Calculated properties

MgHgS₂ [P4̄m2]; PET-OMAD-S (machine-learned potential); formation energy: -0.80 eV per atom